Relaxed structures from a DFT study of interstitial H at the 90° Shockley partial in Si (Fd-3m)

They can include metastable forms and reference structures, such as a clean host or a free molecule. Learned potentials proposed many of the starting structures, and made any amorphous part.

The defect in the dipole's cell (HSi576, net moment 1 μB), relaxed in r2SCAN:
577
Lattice="18.8433 -18.9121 -0.0004 21.0148 18.9121 -0.0003 0 0 15.3992" pbc="T T T"
Si 16.465 -12.988 0.041
Si 23.089 -12.992 0.044
Si 18.677 -12.207 0.036
Si 25.261 -12.156 0.038
Si 11.955 -9.815 0.027
Si 7.475 -6.659 0.048
Si 9.704 -5.788 0.044
Si 30.862 3.497 0.04
Si 30.79 5.873 0.03
Si 33.004 6.715 0.039
Si 26.264 9.041 0.001
Si 28.499 9.854 0.029
Si 15.163 12.182 0.026
Si 21.755 12.207 0.032
Si 17.34 13.007 0.031
Si 23.971 12.992 0.044
Si 21.015 -16.153 0.095
Si 16.57 -15.347 0.078
Si 9.693 -3.372 0.066
Si 5.067 -2.751 0.103
Si 31.741 -2.773 0.054
Si 35.375 2.767 0.084
Si 8.65 2.897 0.127
Si 4.347 3.567 0.098
Si 17.243 15.361 0.077
Si 23.872 15.353 0.084
Si 19.422 16.163 0.085
Si 31.487 -0.401 0.193
Si 37.963 -0.389 0.169
Si 2.487 0.401 0.182
Si 35.711 0.411 0.21
Si 4.742 -0.395 0.255
Si 9.091 0.619 0.531
Si 11.358 0.63 1.426
Si 28.736 -0.659 1.739
Si 15.733 -0.394 1.695
Si 26.375 -3.636 1.845
Si 13.143 -3.472 1.825
Si 19.875 -3.549 1.841
Si 28.586 -2.949 1.837
Si 22.105 -2.751 1.84
Si 15.441 -2.74 1.823
Si 22.327 -0.395 1.8
Si 17.992 0.396 1.763
Si 24.559 0.393 1.784
Si 18.286 2.745 1.82
Si 24.991 2.724 1.826
Si 11.779 2.911 1.784
Si 27.327 3.423 1.814
Si 20.525 3.547 1.835
Si 13.993 3.599 1.804
Si 14.056 5.938 1.843
Si 21.939 -9.858 1.921
Si 15.299 -9.834 1.927
Si 28.521 -9.794 1.868
Si 17.528 -9.056 1.918
Si 24.134 -9.057 1.915
Si 30.73 -6.776 1.86
Si 17.551 -6.694 1.88
Si 24.139 -6.72 1.88
Si 26.343 -5.963 1.866
Si 13.083 -5.852 1.879
Si 19.78 -5.908 1.875
Si 32.895 -5.931 1.934
Si 27.363 5.823 1.869
Si 20.636 5.906 1.87
Si 29.615 6.629 1.947
Si 16.261 6.709 1.865
Si 22.872 6.692 1.88
Si 9.69 6.801 1.861
Si 16.28 9.055 1.901
Si 22.903 9.056 1.916
Si 11.904 9.818 1.863
Si 25.136 9.836 1.927
Si 18.478 9.856 1.912
Si 18.439 12.211 1.95
Si 17.703 -16.144 2.012
Si 19.899 -15.354 2.012
Si 13.109 -13.003 1.974
Si 19.789 -13 1.968
Si 15.333 -12.203 1.963
Si 21.985 -12.208 1.963
Si 10.819 -9.022 1.954
Si 10.826 -6.619 1.958
Si 6.319 -5.89 1.978
Si 32.82 -3.583 1.972
Si 6.245 -3.517 2.015
Si 8.465 -2.65 2.027
Si 34.972 -2.745 2.001
Si 31.985 2.7 2.014
Si 5.444 2.766 2.034
Si 34.207 3.538 2.007
Si 7.572 3.661 2.039
Si 7.512 5.992 1.969
Si 29.615 9.033 1.955
Si 25.109 12.209 1.962
Si 20.639 13.001 1.962
Si 20.534 15.357 2.003
Si 22.733 16.147 2.015
Si 1.418 -0.403 2.1
Si 34.572 -0.401 2.127
Si 39.027 0.409 2.09
Si 5.809 0.419 2.204
Si 32.26 0.341 2.26
Si 8.088 -0.312 2.389
Si 12.371 -0.303 3.421
Si 14.663 0.408 3.596
Si 27.813 0.355 3.594
Si 12.021 -2.645 3.741
Si 19.043 -0.401 3.708
Si 25.589 -0.411 3.703
Si 21.284 0.407 3.729
Si 14.999 2.751 3.721
Si 17.222 3.541 3.748
Si 10.778 3.76 3.735
Si 18.637 -9.847 3.849
Si 25.223 -9.835 3.843
Si 20.849 -9.057 3.842
Si 27.42 -9.063 3.8
Si 14.168 -9.05 3.848
Si 14.192 -6.669 3.809
Si 20.869 -6.701 3.806
Si 27.414 -6.748 3.79
Si 29.634 -6.074 3.786
Si 16.444 -5.904 3.8
Si 23.08 -5.903 3.801
Si 29.631 -3.775 3.765
Si 16.536 -3.541 3.757
Si 23.165 -3.549 3.771
Si 18.793 -2.755 3.763
Si 25.38 -2.765 3.761
Si 28.376 2.664 3.785
Si 21.611 2.754 3.757
Si 23.884 3.536 3.758
Si 17.327 5.898 3.784
Si 23.981 5.9 3.8
Si 10.784 6.066 3.774
Si 13.002 6.746 3.772
Si 19.543 6.698 3.798
Si 26.242 6.652 3.802
Si 26.264 9.039 3.844
Si 13.002 9.067 3.789
Si 19.573 9.057 3.832
Si 21.79 9.845 3.844
Si 15.192 9.858 3.821
Si 21.013 -16.157 3.944
Si 16.566 -15.35 3.93
Si 16.463 -12.99 3.892
Si 23.086 -12.999 3.894
Si 18.677 -12.206 3.887
Si 25.258 -12.166 3.889
Si 11.93 -9.85 3.879
Si 7.475 -6.659 3.897
Si 9.704 -5.788 3.894
Si 9.693 -3.372 3.916
Si 31.744 -2.862 3.93
Si 35.37 2.761 3.939
Si 30.727 3.377 3.906
Si 4.345 3.562 3.948
Si 30.718 5.794 3.89
Si 32.952 6.662 3.893
Si 28.498 9.854 3.878
Si 15.153 12.2 3.855
Si 21.755 12.206 3.88
Si 17.335 13.009 3.876
Si 23.971 12.991 3.892
Si 17.231 15.362 3.919
Si 23.873 15.352 3.932
Si 19.412 16.161 3.93
Si 5.068 -2.752 3.952
Si 37.926 -0.395 4.002
Si 2.488 0.398 4.031
Si 35.656 0.398 4.039
Si 8.653 2.898 3.976
Si 4.744 -0.396 4.104
Si 31.237 -0.587 4.258
Si 9.094 0.62 4.379
Si 29.007 -0.617 5.309
Si 11.36 0.632 5.275
Si 15.728 -0.394 5.552
Si 17.984 0.398 5.626
Si 24.582 0.408 5.64
Si 11.78 2.913 5.635
Si 28.523 -9.803 5.721
Si 30.736 -6.795 5.717
Si 17.55 -6.695 5.73
Si 24.155 -6.703 5.728
Si 13.08 -5.854 5.729
Si 19.78 -5.906 5.726
Si 26.36 -5.937 5.708
Si 26.413 -3.6 5.681
Si 13.14 -3.473 5.676
Si 19.878 -3.548 5.693
Si 28.624 -2.906 5.654
Si 15.438 -2.74 5.676
Si 22.109 -2.744 5.693
Si 22.345 -0.391 5.656
Si 18.286 2.746 5.671
Si 24.958 2.748 5.697
Si 20.526 3.549 5.687
Si 27.26 3.492 5.708
Si 13.994 3.601 5.654
Si 14.057 5.94 5.692
Si 20.636 5.907 5.72
Si 27.337 5.867 5.744
Si 16.261 6.712 5.71
Si 22.872 6.692 5.73
Si 9.691 6.794 5.713
Si 16.279 9.059 5.741
Si 11.906 9.804 5.719
Si 13.095 -13.018 5.821
Si 19.792 -12.998 5.817
Si 15.322 -12.211 5.81
Si 21.988 -12.204 5.813
Si 21.946 -9.85 5.771
Si 15.294 -9.841 5.776
Si 17.524 -9.058 5.768
Si 10.814 -9.026 5.805
Si 24.141 -9.045 5.763
Si 10.824 -6.621 5.808
Si 32.907 -5.966 5.794
Si 6.319 -5.89 5.827
Si 32.839 -3.631 5.843
Si 34.184 3.522 5.849
Si 7.513 5.989 5.819
Si 29.598 6.628 5.806
Si 29.611 9.032 5.805
Si 22.903 9.056 5.765
Si 25.136 9.834 5.775
Si 18.479 9.855 5.76
Si 18.438 12.21 5.795
Si 25.11 12.207 5.81
Si 20.639 12.999 5.808
Si 20.533 15.356 5.847
Si 17.704 -16.146 5.859
Si 19.9 -15.353 5.86
Si 6.246 -3.518 5.864
Si 34.978 -2.757 5.854
Si 8.465 -2.65 5.875
Si 1.409 -0.407 5.94
Si 39.01 0.404 5.921
Si 31.961 2.656 5.854
Si 5.446 2.765 5.882
Si 7.573 3.658 5.889
Si 22.732 16.144 5.862
Si 34.595 -0.411 5.994
Si 5.816 0.418 6.05
Si 32.297 0.304 6.134
Si 8.092 -0.313 6.237
Si 12.366 -0.302 7.272
Si 28.026 0.308 7.316
Si 14.655 0.411 7.449
Si 25.731 -0.402 7.493
Si 27.424 -9.054 7.648
Si 27.422 -6.735 7.634
Si 29.64 -6.054 7.627
Si 16.446 -5.903 7.649
Si 23.092 -5.892 7.648
Si 29.643 -3.749 7.596
Si 16.539 -3.54 7.607
Si 23.19 -3.536 7.614
Si 18.797 -2.752 7.613
Si 25.411 -2.746 7.597
Si 12.018 -2.645 7.591
Si 19.055 -0.399 7.562
Si 21.303 0.41 7.585
Si 28.4 2.65 7.608
Si 14.999 2.754 7.573
Si 21.603 2.759 7.616
Si 17.223 3.546 7.599
Si 23.866 3.548 7.628
Si 10.777 3.757 7.586
Si 17.326 5.904 7.634
Si 10.784 6.062 7.626
Si 13.002 6.741 7.625
Si 19.545 6.698 7.649
Si 13.004 9.06 7.645
Si 16.463 -12.99 7.738
Si 23.09 -12.995 7.743
Si 18.678 -12.203 7.735
Si 25.261 -12.161 7.738
Si 11.931 -9.849 7.727
Si 18.64 -9.844 7.697
Si 25.227 -9.828 7.691
Si 20.853 -9.052 7.69
Si 14.169 -9.048 7.696
Si 7.474 -6.657 7.748
Si 14.193 -6.668 7.658
Si 20.878 -6.694 7.654
Si 9.703 -5.788 7.744
Si 30.735 3.378 7.749
Si 30.724 5.794 7.738
Si 23.972 5.909 7.659
Si 26.226 6.677 7.673
Si 32.954 6.664 7.741
Si 19.573 9.056 7.681
Si 26.257 9.055 7.704
Si 15.2 9.839 7.674
Si 21.791 9.842 7.696
Si 28.495 9.857 7.729
Si 15.168 12.172 7.709
Si 21.756 12.203 7.729
Si 17.342 13.002 7.726
Si 23.973 12.985 7.742
Si 21.019 -16.155 7.79
Si 16.565 -15.349 7.774
Si 9.691 -3.372 7.765
Si 31.772 -2.885 7.794
Si 5.068 -2.753 7.799
Si 35.368 2.758 7.78
Si 8.651 2.896 7.827
Si 4.349 3.565 7.796
Si 23.874 15.347 7.779
Si 17.243 15.354 7.768
Si 19.421 16.158 7.778
Si 4.748 -0.397 7.945
Si 37.948 -0.396 7.853
Si 2.496 0.4 7.864
Si 35.686 0.399 7.891
Si 31.322 -0.605 8.163
Si 9.09 0.618 8.232
Si 11.355 0.63 9.128
Si 29.071 -0.616 9.157
Si 15.727 -0.393 9.399
Si 26.433 -3.588 9.522
Si 13.14 -3.472 9.524
Si 19.891 -3.542 9.538
Si 28.65 -2.898 9.501
Si 15.437 -2.739 9.524
Si 22.127 -2.737 9.534
Si 22.413 -0.389 9.487
Si 17.983 0.4 9.472
Si 24.685 0.398 9.451
Si 18.286 2.749 9.525
Si 24.983 2.744 9.541
Si 11.778 2.911 9.486
Si 20.527 3.55 9.547
Si 27.285 3.479 9.542
Si 13.992 3.601 9.506
Si 14.056 5.939 9.546
Si 15.299 -9.835 9.624
Si 21.951 -9.845 9.619
Si 28.523 -9.798 9.57
Si 17.529 -9.053 9.616
Si 24.146 -9.039 9.611
Si 30.737 -6.782 9.563
Si 17.556 -6.691 9.578
Si 24.164 -6.695 9.575
Si 32.921 -5.987 9.643
Si 13.08 -5.853 9.578
Si 19.789 -5.901 9.573
Si 26.369 -5.926 9.554
Si 20.635 5.909 9.575
Si 27.347 5.858 9.588
Si 16.261 6.711 9.565
Si 22.872 6.692 9.592
Si 9.69 6.798 9.563
Si 16.281 9.056 9.6
Si 22.902 9.056 9.622
Si 11.905 9.813 9.567
Si 25.136 9.833 9.639
Si 18.481 9.852 9.611
Si 18.444 12.205 9.645
Si 17.715 -16.141 9.7
Si 19.908 -15.348 9.705
Si 13.104 -13.011 9.668
Si 19.798 -12.992 9.664
Si 15.33 -12.205 9.658
Si 21.993 -12.198 9.66
Si 10.816 -9.023 9.653
Si 10.824 -6.619 9.656
Si 6.317 -5.889 9.678
Si 32.871 -3.661 9.692
Si 6.243 -3.517 9.714
Si 34.998 -2.761 9.704
Si 8.462 -2.65 9.726
Si 31.979 2.663 9.699
Si 5.444 2.766 9.732
Si 34.199 3.53 9.694
Si 7.571 3.659 9.739
Si 7.512 5.99 9.669
Si 29.604 6.631 9.652
Si 29.613 9.035 9.653
Si 25.108 12.207 9.668
Si 20.643 12.996 9.658
Si 20.54 15.352 9.696
Si 22.738 16.144 9.709
Si 1.437 -0.404 9.779
Si 34.648 -0.41 9.847
Si 39.058 0.413 9.752
Si 5.806 0.418 9.9
Si 32.369 0.321 10.001
Si 8.085 -0.313 10.089
Si 12.365 -0.303 11.122
Si 28.088 0.322 11.183
Si 14.655 0.409 11.297
Si 25.421 -2.743 11.438
Si 12.018 -2.645 11.441
Si 19.068 -0.399 11.396
Si 25.779 -0.405 11.351
Si 21.324 0.403 11.408
Si 14.996 2.752 11.423
Si 10.776 3.76 11.436
Si 18.646 -9.837 11.545
Si 25.229 -9.826 11.54
Si 14.174 -9.043 11.544
Si 20.859 -9.047 11.538
Si 27.425 -9.048 11.497
Si 14.195 -6.663 11.506
Si 20.884 -6.689 11.502
Si 27.426 -6.728 11.483
Si 29.644 -6.043 11.479
Si 16.448 -5.9 11.496
Si 23.098 -5.888 11.495
Si 29.657 -3.736 11.452
Si 16.541 -3.538 11.453
Si 23.196 -3.532 11.46
Si 18.8 -2.751 11.455
Si 28.432 2.66 11.451
Si 21.623 2.753 11.467
Si 17.218 3.545 11.45
Si 23.899 3.528 11.486
Si 17.325 5.902 11.487
Si 23.986 5.894 11.512
Si 10.783 6.065 11.476
Si 26.248 6.642 11.535
Si 13 6.749 11.476
Si 19.541 6.7 11.501
Si 13.001 9.071 11.497
Si 19.572 9.059 11.535
Si 15.199 9.844 11.532
Si 21.789 9.847 11.548
Si 21.015 -16.154 11.642
Si 16.587 -15.337 11.619
Si 16.477 -12.979 11.585
Si 23.089 -12.994 11.593
Si 18.688 -12.196 11.582
Si 25.261 -12.159 11.587
Si 11.936 -9.841 11.575
Si 7.473 -6.657 11.597
Si 9.703 -5.787 11.593
Si 9.691 -3.372 11.615
Si 31.807 -2.907 11.629
Si 35.399 2.773 11.619
Si 30.762 3.399 11.591
Si 4.347 3.566 11.647
Si 30.736 5.809 11.583
Si 32.966 6.675 11.588
Si 26.266 9.033 11.561
Si 28.497 9.857 11.579
Si 15.168 12.179 11.574
Si 21.755 12.207 11.583
Si 17.348 12.997 11.576
Si 23.97 12.992 11.595
Si 17.255 15.346 11.619
Si 23.872 15.353 11.633
Si 19.431 16.157 11.626
Si 5.067 -2.751 11.652
Si 38.015 -0.391 11.679
Si 2.486 0.4 11.726
Si 35.793 0.423 11.696
Si 8.65 2.898 11.677
Si 4.741 -0.395 11.802
Si 31.427 -0.623 11.987
Si 9.088 0.619 12.081
Si 29.217 -0.624 12.975
Si 11.354 0.63 12.977
Si 15.733 -0.394 13.244
Si 22.395 -0.396 13.325
Si 17.992 0.398 13.311
Si 24.662 0.379 13.287
Si 11.777 2.911 13.335
Si 28.523 -9.793 13.42
Si 30.734 -6.765 13.421
Si 17.556 -6.687 13.425
Si 24.165 -6.693 13.425
Si 13.083 -5.851 13.427
Si 19.786 -5.903 13.42
Si 26.373 -5.916 13.403
Si 26.427 -3.574 13.373
Si 13.142 -3.471 13.373
Si 19.885 -3.543 13.383
Si 28.646 -2.872 13.354
Si 15.441 -2.739 13.372
Si 22.119 -2.747 13.379
Si 18.286 2.746 13.37
Si 25.012 2.717 13.411
Si 27.346 3.404 13.43
Si 20.526 3.547 13.387
Si 13.991 3.6 13.354
Si 14.055 5.939 13.394
Si 20.636 5.907 13.421
Si 16.26 6.71 13.416
Si 22.872 6.691 13.434
Si 9.69 6.802 13.412
Si 11.903 9.826 13.421
Si 13.127 -12.986 13.514
Si 19.795 -12.994 13.516
Si 15.347 -12.191 13.505
Si 21.992 -12.199 13.511
Si 15.306 -9.824 13.473
Si 21.951 -9.845 13.469
Si 10.821 -9.02 13.502
Si 17.534 -9.048 13.464
Si 24.147 -9.037 13.46
Si 10.826 -6.617 13.505
Si 32.917 -5.963 13.506
Si 6.318 -5.89 13.528
Si 35.004 -2.763 13.546
Si 32.037 2.708 13.521
Si 34.24 3.561 13.533
Si 27.372 5.81 13.46
Si 7.513 5.993 13.519
Si 29.617 6.635 13.502
Si 29.615 9.037 13.501
Si 16.28 9.055 13.453
Si 22.903 9.055 13.468
Si 25.136 9.836 13.482
Si 18.479 9.855 13.464
Si 18.441 12.209 13.502
Si 25.109 12.209 13.514
Si 20.64 13.001 13.512
Si 17.708 -16.141 13.558
Si 19.903 -15.35 13.559
Si 32.858 -3.629 13.567
Si 6.244 -3.517 13.565
Si 8.463 -2.65 13.576
Si 1.42 -0.402 13.647
Si 34.793 -0.398 13.631
Si 39.03 0.41 13.632
Si 5.443 2.767 13.583
Si 7.571 3.661 13.589
Si 20.537 15.358 13.552
Si 22.735 16.149 13.565
Si 32.599 0.391 13.709
Si 5.807 0.42 13.753
Si 8.085 -0.312 13.939
Si 12.369 -0.303 14.97
Si 14.661 0.408 15.144
Si 29.286 0.367 15.139
Si 19.063 -0.399 15.242
Si 27.426 -9.039 15.346
Si 27.425 -6.716 15.335
Si 29.639 -6.01 15.335
Si 16.454 -5.894 15.347
Si 23.066 -5.932 15.347
Si 29.634 -3.694 15.308
Si 23.133 -3.592 15.314
Si 16.545 -3.534 15.303
Si 25.341 -2.851 15.306
Si 18.803 -2.75 15.305
Si 12.02 -2.645 15.291
Si 25.5 -0.533 15.26
H 26.959 -0.218 15.258
Si 21.314 0.405 15.252
Si 28.635 2.671 15.326
Si 14.998 2.751 15.27
Si 21.613 2.754 15.308
Si 17.221 3.542 15.297
Si 23.882 3.533 15.316
Si 10.776 3.76 15.285
Si 17.326 5.9 15.336
Si 10.783 6.065 15.325
Si 13.001 6.745 15.323
Si 19.543 6.698 15.349
Si 13.002 9.066 15.342
Si 18.633 -9.85 15.396
Si 25.23 -9.822 15.391
Si 20.845 -9.067 15.389
Si 14.188 -9.027 15.395
Si 14.203 -6.653 15.357
Si 20.858 -6.715 15.352
Si 23.982 5.898 15.353
Si 26.241 6.655 15.364
Si 19.573 9.057 15.384
Si 15.197 9.846 15.382
Si 21.789 9.846 15.396
